Compound & Symmetry & Case & Theory & Remark & Result \\
\hline
monoclinic hafnium oxide & - & Ti–F complex (Ti(Hf)–F(i)), charge -2, spin 1/2, about C1 symmetry, nucleus: Ti with 7 O at 1.97 to 2.39 Å, part of the defect and with the most spin & r2SCAN on HSE06 geometries & transition-metal guests' couplings missed their lab check; the orbital term is left out, and may be large; in a test radical the isotropic part was over 25% off the all-electron value & axial component of the ⁴⁷Ti hyperfine tensor, (A∥ − a_iso)/2 14.9 MHz \\
unmodified nickel (111) & - & ordered monolayer of the thiol C6H6S (R-SH → RS* + ½ H2, R = phenyl) & r2SCAN+rVV10 on rev-vdW-DF2 geometries & not checked against measurements; a small difference, which magnifies errors; at one density or more, a ring has leant over, and binds through its carbons & differential reaction energy per molecule from 3.21 to 3.85 molecules/nm² (negative = favorable) -2.0 eV; differential reaction energy per molecule from 3.85 to 4.81 molecules/nm² (negative = favorable) -1.7 eV \\
corundum (alumina) & - & La–O complex (La(Al)–O(i)), charge state 0 & r²SCAN & such values missed their lab check & O 1s binding energy shift relative to defect-free bulk in the initial-state approximation (single atom 2.7 Å from the defect centre) -0.61 eV; O 1s binding energy shift relative to defect-free bulk in the initial-state approximation (single atom 3.0 Å from the defect centre) -0.17 eV; O 1s binding energy shift relative to defect-free bulk in the initial-state approximation (single atom 3.2 Å from the defect centre) -0.41 eV; O 1s binding energy shift relative to defect-free bulk in the initial-state approximation (single atom 3.4 Å from the defect centre) -0.01 eV; O 1s binding energy shift relative to defect-free bulk in the initial-state approximation (single atom 3.6 Å from the defect centre) -0.17 eV; O 1s binding energy shift relative to defect-free bulk in the initial-state approximation (single atom 4.0 Å from the defect centre) -0.47 eV \\
decomposition of surface-bound N2H4 to surface-bound NH2NH and H on Ir(111) with 7.8 coadsorbed F atoms per nm² & - & lateral cell area: 1.03 nm² & harmonic transition-state theory on r2SCAN+rVV10//rev-vdW-DF2 & the same calculation in rev-vdW-DF2 missed its lab check on clean surfaces' barriers; the barrier may be too high, as the path starts above the reactants' lowest state & log10(k_f/s⁻¹) at 200 °C -5.5; log10(k_f/s⁻¹) at 300 °C -2.2; log10(k_f/s⁻¹) at 400 °C 0.1 \\
interstitial C at the coincidence interface of Al-terminated θ-CuAl2(001) with TiN(001) & - & most stable interstitial site that displaces no host atom, one solute atom per 0.72 nm², matched at 1:4 surface cells, rotated by 0°, TiN strained by 0.3% and 0.3% & r²SCAN & not checked against measurements; an idealized interface, with no sites tried inside the TiN & interstitial segregation energy with respect to bulk CuAl2 (negative if segregation is exothermic) 0.12 eV \\
2H-tungsten diselenide & No. 194 & P-on-Se substitution (P(Se)), N↑ − N↓ equivalent to 1 μB at q = 0 and 0 μB at q = -1 & HSE & - & (0/-) defect level above the top of the valence band 0.13 eV; (0/-) defect level below the bottom of the conduction band 1.31 eV \\
(0001) surface of β-Si3N4 bearing 6.0 NH2 and 6.0 NH per square nanometer & - & band of the N-H stretch of weakly hydrogen-bonded NH bonded to two Si (2 modes per cell) at the reacting site before the step Ru(chd)(CO)3 → Ru(chd)(CO)2* + CO (chd = 1,3-cyclohexadiene), A_cell = 1.5 nm² & GGA-PBEsol & not checked against measurements & out-of-plane IR intensity per cell 37 km/mol \\
wurtzite aluminum nitride & No. 186 & O–Si complex (O(N)–Si(Al)), charge +1, spin 1/2, about Cs symmetry, nucleus: Al with 4 N at 1.88 to 1.91 Å, 2.99 Å from the atom with the most spin, mean of 2 alike & DD-PBE0 on HSE06 geometries & this charge is never the stable one & ²⁷Al nuclear quadrupole coupling constant (NQCC) 3.76 MHz; integrated spin magnetization in the atom's Voronoi volume 0.008 electrons \\
surface obtained by adding 7.2 Br atoms per nm² to bare Mo(110) & - & recoil ejection of MoBr from the surface, outward kick normal to the surface on all of MoBr including shared ligands, 10 Mo-Mo, 1 Mo-Br, 2 Br-Mo bonds to the surface, Mo 2.07 Å below the highest atom, A = 0.84 nm², T = 0 K & r²SCAN & - & pre-recoil average Bader net charge of the bromine atoms bonded to it -0.50 e; pre-recoil average Bader net charge of the molybdenum atoms bonded to it 0.14 e \\
paraguanajuatite (bismuth selenide) & - & Hf-on-Bi substitution (Hf(Bi)), atoms exchanged with reservoirs of the pure elements & rev-vdW-DF2 with HSE06 band edges & not checked against measurements & defect formation energy E^f for a mid-gap Fermi level -2.68 eV; q minimizing the formation energy E_f(q) at E_F = E_g/2 above the VBM 1 e \\
extra In atom at an interstitial site near the amorphous Al2O3/amorphous InGa3Zn2O8 interface & - & 2.8 Å into the amorphous InGa3Zn2O8 from interface 1, bonded to 6 O at charge +3, bonded to 1 Ga + 3 O at charge +1 & HSE & one site in one model; the glass itself may hold the carrier; includes a wider rearrangement of the stack; not converged with the cell's size; this method missed its lab check; includes rebonding & configuration coordinate displacement ΔQ for the +3/+1 transition 19.9 amu^½ Å \\
SiO2 on Si0.5Ge0.5(001) biaxially strained to the Si lattice constant & - & O dangling bond (backed by one Si) (charge -1; 5.5 Å into the amorphous SiO2 from the interface; nearest its centre are O at 0.0 Å, Si at 1.5 Å and O at 2.7 Å) in a stack & PBEsol on HSE06 geometries & atoms' shifts narrowly missed their lab check; one small model of the interface; the alloy is an ordered stand-in & initial-state contribution to the defect-induced O 1s binding-energy shift of an atom 3.7 Å from the defect's center -0.76 eV; initial-state contribution to the defect-induced Si 2p binding-energy shift of an atom 3.8 Å from the defect's center -0.83 eV; initial-state contribution to the defect-induced O 1s binding-energy shift of an atom 3.9 Å from the defect's center -0.77 eV; initial-state contribution to the defect-induced O 1s binding-energy shift of an atom 4.0 Å from the defect's center -0.66 eV; initial-state contribution to the defect-induced O 1s binding-energy shift of an atom 4.2 Å from the defect's center -0.57 eV \\
rhodium aluminide (RhAl) & No. 221 & interstitial Br (Br(i)), lowest-energy site, Br coordinated by 2 Al and 4 Rh, relative to gas-phase Br2 & RPBE on rescaled r2SCAN geometries & not checked against measurements; the small cell strains the interstitial, raising its energy & E_sol (no ZPE) 8.82 eV; impurity solution energy after r2SCAN zero-point correction 8.85 eV \\
niobium trialuminide (NbAl3) & No. 139 & migration of the He interstitial & r2SCAN+rVV10 on rescaled r2SCAN geometries & not checked against measurements; one hop wasn't confirmed by a DFT saddle, so a barrier may be higher & migration energy for three-dimensional diffusion excluding zero-point energy 1.33 eV; migration energy E_m for three-dimensional diffusion including r2SCAN ZPE 1.32 eV \\
SiH3 adsorbed on a Co/Si-terminated CoSi(100) slab already carrying 0.6 iPr-dad per nm² & - & 1.56 nm² cell, iPr-dad: 1,4-diisopropyl-1,4-diazabutadiene & rev-vdW-DF2 & this method missed its lab check on clean surfaces & formation energy referenced to gas-phase SiH4 and H2 -1.39 eV \\
ordered In0.25Al0.75As & No. 215 & interstitial Pt (Pt(i)), chemically ordered alloy & HSE & a lower state may be missing; this method missed its lab check & maximum stable charge state 1 e \\
the gas-phase protolysis MnCp2 + PH3 → Mn(PH2)Cp + CpH & - & - & transition-state theory with Eckart tunneling on ωB97M-V//ωB97X-D3(BJ) & this method missed its lab check on rates; a ground state's spin is unsure & log₁₀ of the second-order rate constant (cm³ molecule⁻¹ s⁻¹) in the infinite-pressure limit at 100 °C -27.8; log₁₀ of the second-order rate constant (cm³ molecule⁻¹ s⁻¹) in the infinite-pressure limit at 200 °C -24.8; log₁₀ of the second-order rate constant (cm³ molecule⁻¹ s⁻¹) in the infinite-pressure limit at 300 °C -22.7; log₁₀ of the second-order rate constant (cm³ molecule⁻¹ s⁻¹) in the infinite-pressure limit at 400 °C -21.2 \\
adsorbate-free (100) surface of Si0.5Ge0.5 with p(2×2)-ordered tilted dimers & - & surface Ge atom (bonded to 2 Si and Ge, and to Hf of the adsorbate; 0.2 Å below the adsorbate-free surface's top heavy atom; one of 2 alike) beside intact adsorbed HfCl4, at a coverage of 0.82/nm² & r2SCAN+rVV10 & one random arrangement of the alloy & shortest Ge-Si bond distance 2.44 angstrom; length of the longest germanium–silicon bond 2.46 angstrom; d(Ge–Ge) 2.51 angstrom; Ge–Hf(ads) bond length 2.98 angstrom \\
wurtzite zinc oxide & - & Ag–Si complex (Ag(Zn)–Si(Zn)), most favourable atomic arrangement for each defect charge & HSE & not checked against measurements & formation energy relative to the unstrained crystal at -1.5% hydrostatic volume strain, charge +1, Fermi energy at the valence band edge 79 meV; formation energy relative to the unstrained crystal at +1.5% hydrostatic volume strain, charge +1, Fermi energy at the valence band edge -84 meV; change in defect formation energy at -2% biaxial strain in the (001) plane for charge state +1, with the Fermi level at the VBM 141 meV; change in defect formation energy at +2% biaxial strain in the (001) plane for charge state +1, with the Fermi level at the VBM -188 meV; change in defect formation energy at -1% strain under uniaxial stress along [100] for charge state +1, most favorable orientation, Fermi level at the VBM 28 meV; change in defect formation energy at +1% strain under uniaxial stress along [100] for charge state +1, most favorable orientation, Fermi level at the VBM -27 meV \\
ruthenium monosilicide (RuSi) & No. 221 & Nb diffusion via vacancies, occupying the Ru lattice site, associated with a missing Ru atom & r²SCAN & this method missed its lab check; may not be converged with the cell's size; an upper bound & activation energy for diffusion with a frozen-in vacancy concentration 3.43 eV \\
monoclinic ZrO2 & P21/c & Sc on Zr's site next to a vacancy of O, charge 0, spin 1/2, on the O site with 3 Zr at a mean 2.09 Å, about C1 symmetry, nucleus: Sc with 6 O at 2.06 to 2.22 Å, part of the defect, 4.16 Å from the atom with the most spin & HSE & transition-metal guests' couplings missed their lab check & ⁴⁵Sc hyperfine tensor eigenvalue closest to zero 24.6 MHz; intermediate-magnitude principal value of the ⁴⁵Sc hyperfine tensor 29.2 MHz; principal ⁴⁵Sc hyperfine coupling constant (largest in magnitude) 47.1 MHz; ⁴⁵Sc contact hyperfine coupling due to core spin polarization -7.55 MHz \\
ruthenium (Ru) & No. 194 & decohesion at a (0001) layer of gallium atoms substituting for ruthenium, Γ_Ga = 3.95 nm⁻² (1 per 4 primitive 2D cells), cell charge q = 0, cut between atomic planes spaced by 2.13 Å, post-cleavage state with Ga on the geometry-optimized surface & r²SCAN & r2SCAN probably overstates the clean faces' magnetism & vacuum work function (of the face with Ga) 4.83 eV \\
amorphous In-Ga-Zn oxide (In:Ga:Zn = 2:1:2) & - & O atom (bonded to 1 In and 2 Zn; 2.69 Å from the defect) at interstitial H (charge -1; as H on metal; nearest metals In at 1.8 Å, In at 2.0 Å, Zn at 2.4 Å, Zn at 2.7 Å and In at 3.2 Å) & HSE06 on r2SCAN geometries & such values missed their lab check; a learned potential made the glass; usually not the lowest form at this charge & C_Q(¹⁷O) -3.50 MHz \\
zircon-type hafnium silicate & - & F–Si complex (F(O)–Si(Hf)), most favourable atomic arrangement for each defect charge & r²SCAN & not checked against measurements & (+/0) defect level above the top of the valence band 3.72 eV; pressure dependence of the (+1/0) level above E_V, d(E_T − E_V)/dP 53 meV/GPa; d[E_C − ε(+1/0)]/dP -28 meV/GPa \\
otherwise H-terminated 3C-SiC(001)-(2×1) surface & - & reaction CH3* → CH2* + H* (decomposition of an adsorbed fragment; the group's H moves to a surface Si atom that is bonded to its site) at the two atoms of one dimer (Si-CH3 and bare Si), lateral cell area of 1.52 nm² & r2SCAN+rVV10 & this method missed its lab check on barriers & reaction barrier 2.31 eV; energy barrier of the reverse step 1.76 eV \\
gaseous SiCl3(NiPr2) & - & name: trichloro(diisopropylamino)silane & binary-encounter-Bethe (BEB) theory on G0W0 levels//ωB97X-D3(BJ) & not checked against measurements & total electron ionization cross section at 10 eV 0.126 Å²; total electron ionization cross section at 12 eV 0.528 Å²; total electron ionization cross section at 15 eV 3.70 Å²; total electron ionization cross section at 20 eV 11.3 Å²; total electron ionization cross section at 30 eV 22.0 Å²; total electron ionization cross section at 50 eV 30.7 Å² \\
vacant oxygen site near the boundary between (001)-oriented SnO and its amorphous Al2O3 overlayer & - & d = 2.8 Å from interface 2 into SnO, NN: 4 Sn & r2SCAN+rVV10 & one site in one model; not converged with the cell's size; the same calculation in HSE06 missed its lab check & U_eff (q = +1) 0.23 eV \\
wurtzite GaN & P63mc & P on N's site next to interstitial F, net spin 0 μB at charge +3 and 1 μB at charge +2, in a metastable form at charge +2 & HSE & it has rearranged away from the named sites; one charge is never the lowest (negative U); such barriers missed their lab check, and real ones can be far lower & classical hole-capture energy barrier from the crossing of the configuration-coordinate curves, initial charge +2 0.45 eV \\
a 4-atom Bi cluster on bare GaAs(110) & - & unreacted with the surface & rev-vdW-DF2 & the same calculation in r2SCAN+rVV10 missed its lab check & ΔE(upright or heaped − flat-lying) 0.64 eV \\
Al7BN8 & No. 8 & interstitial W (W(i)), chemically ordered alloy & DD-RSH-CAM & a lower state may be missing; spin-orbit coupling matters here, and is left out; less sure for a partly filled d or f shell; the carriers may be the host's own; a charge may not be stable; this method missed its lab check & (2-/3-) defect level above the top of the valence band 5.52 eV; (2-/3-) defect level below the bottom of the conduction band 0.37 eV \\
borophosphosilicate glass with three B and two P to 14 Si (modelled as Si28B6P4O75) & - & reaction Si-O + HCl → Si-Cl + H-O of one molecule with one Si-O bond, at one 1.61 Å bond picked as typical, with the attacked Si bonded to 4 O, and the leaving O to 2 Si at an angle of 150° to the bond & r2SCAN+rVV10 & barely checked against measurements; the glass is a bond-switching model; probably about 0.2 eV too low, to judge by coupled cluster on molecules & reaction barrier measured from the free molecule and the empty glass 1.56 eV; E_act with respect to the molecule's most favorable state next to the bond 1.95 eV \\
Ti3AlC(001)/m-HfO2(001)/Ti3AlC(001) stack & - & O atom (bonded to 2 Hf at 2.01 to 2.02 Å and 1 Ti at 2.11 Å; 2.9 Å from the defect's centre; 2.1 Å into the monoclinic HfO2(001) from the electrode's outer plane) at interstitial B (0.6 Å outside the electrode's outer plane) in a stack & r2SCAN ΔSCF & atoms' shifts narrowly missed their lab check; one small model of the interface; the stack's own moments are left out & O 1s binding energy shift with respect to the same atom without the defect -0.26 eV \\